| Formula | Case | Functional | Remark | Result |
|---|---|---|---|---|
| gaseous FeCl | - | ωB97M-V//PBE0-D3(BJ) | spin-contaminated; a ground state's spin is unsure | spin multiplicity of the lowest-energy spin state 4 |
| gaseous IrOF4⁻ | anion of: tetrafluorooxoiridium | ωB97M-V//ωB97X-D3(BJ) | - | ground-state 2S + 1 value 3 |
| gaseous MoHCl3⁻ | anion of: trichlorohydridomolybdenum | ωB97M-V//ωB97X-D3(BJ) | - | ground-state 2S + 1 value 4 |
| gaseous Ag(OH) | - | ωB97M-V//PBE0-D3(BJ) | - | spin multiplicity of the lowest-energy spin state 1 |